Calculated properties

Bi₂SnPt₃ (space group Cmcm, #63), pH: 0; RPBE; OH adsorption potential (RPBE) 1.08 V; RPBE electrosorption valence of OH -0.80